Simulation summary

BaBeO<sub>4</sub>Zn<sub>2</sub> [I-42m, tetragonal], temperature: 300, grain: 20, mass of: Ba, mass: 87.6 | Boltzmann equation in r²SCAN, with Ba's mass set to 87.6 | average lattice thermal conductivity at 300 K for a grain size of 20 nm (BTE, r2SCAN, atomic mass of one element modified): 2.65 W m-1 K-1
BeP<sub>4</sub>Si<sub>2</sub>Zn [I-4, tetragonal], temperature: 300, grain: 20, mass of: P, mass: 74.9 | Boltzmann equation in r²SCAN, with P's mass set to 74.9 | average lattice thermal conductivity at 300 K for a grain size of 20 nm (BTE, r2SCAN, atomic mass of one element modified): 5.18 W m-1 K-1
Ca<sub>2</sub>STe [R3m, rhombohedral], temperature: 300, grain: 20, mass of: S, mass: 79.0 | Boltzmann equation in r²SCAN+rVV10, with S's mass set to 79 | average lattice thermal conductivity at 300 K for a grain size of 20 nm (BTE, r2SCAN, atomic mass of one element modified): 1.46 W m-1 K-1
O<sub>8</sub>SiZr<sub>3</sub> [P-43m, cubic], temperature: 300, grain: 20, mass of: Zr, mass: 47.9 | Boltzmann equation in r²SCAN, with Zr's mass set to 47.9 | average lattice thermal conductivity at 300 K for a grain size of 20 nm (BTE, r2SCAN, atomic mass of one element modified): 4.50 W m-1 K-1
MgP<sub>2</sub>Sn [I-42d, tetragonal], temperature: 300, grain: 20, mass of: P, mass: 74.9 | Boltzmann equation in r²SCAN+rVV10, with P's mass set to 74.9 | average lattice thermal conductivity at 300 K for a grain size of 20 nm (BTE, r2SCAN, atomic mass of one element modified): 3.04 W m-1 K-1
CsO<sub>3</sub>Pd<sub>2</sub> [R-3m, rhombohedral], temperature: 300, grain: 20, mass of: Cs, mass: 23.0 | Boltzmann equation in r²SCAN, with Cs's mass set to 23 | average lattice thermal conductivity at 300 K for a grain size of 20 nm (BTE, r2SCAN, atomic mass of one element modified): 3.73 W m-1 K-1
kesterite copper zinc tin sulfide, temperature: 300, grain: 20, mass of: S, mass: 27.0 | Boltzmann equation in r²SCAN, with S's mass set to 27 | average lattice thermal conductivity at 300 K for a grain size of 20 nm (BTE, r2SCAN, atomic mass of one element modified): 1.91 W m-1 K-1
chalcopyrite lithium gallium telluride, temperature: 300, grain: 20, mass of: Li, mass: 107.9 | Boltzmann equation in r²SCAN+rVV10, with Li's mass set to 107.9 | average lattice thermal conductivity at 300 K for a grain size of 20 nm (BTE, r2SCAN, atomic mass of one element modified): 0.90 W m-1 K-1